Simulation summary

DFT (PBEsol) predicts that TiTaB₃ (170) in Cmcm has an E_vac − EF of 4.72 eV.
HSE06 hybrid DFT gives K₂CaMg₅Sn₄Sb₆O₃₀ in P3 a calculated Eg (direct) of 4.43 eV.
r2SCAN meta-GGA predicts that La₂SiON₂Cl₂ in I4̄ has a ΔEf of -2.46 eV atom⁻¹.
r2SCAN+rVV10 gives Sb₄As₂Te₂Se in P3̄m1 an elastic shear modulus of 22 GPa and a modulus of elasticity in tension of 53 GPa.
r2SCAN+rVV10 gives Sr₃Ag₅ in R3̄m an elastic shear modulus of 14 GPa and a modulus of elasticity in tension of 38 GPa.
HSE06+D3 gives Cd5Zn(OH)S5Cl in P21/m a calculated Eg (direct) of 2.52 eV, a calculated E_gap with SO coupling of 2.50 eV, a mass per unit volume of 4.63 g/cm³ and a decomposition energy ΔEd (compound minus competing phases) of 33 meV/atom.
r2SCAN meta-GGA gives Cd₄Ta₂O₉ in Cc a bulk modulus B of 150 GPa.
r2SCAN+rVV10 predicts that TlGeAsO6 in P312 has a mass per unit volume of 7.53 g/cm³, a decomposition energy ΔEd (compound minus competing phases) of -22 meV/atom and an E_coh per atom of 4.37 eV atom⁻¹.
optB86b-vdW gives BaPbTeIF in P4/nmm a mass per unit volume of 6.44 g/cm³ and a decomposition energy ΔEd (compound minus competing phases) of 36 meV/atom.
r2SCAN meta-GGA gives K₄CuCl₅ in P2₁/m an elastic shear modulus of 7 GPa and a modulus of elasticity in tension of 17 GPa.
r2SCAN meta-GGA gives Zn₂AlSbSe₂ in Imm2 a bulk modulus B of 58 GPa.
HSE06 hybrid DFT gives Bi2Mg8O11 in P-1 a calculated Eg (direct) of 2.75 eV, a mass per unit volume of 5.57 g/cm³ and a decomposition energy ΔEd (compound minus competing phases) of 40 meV/atom.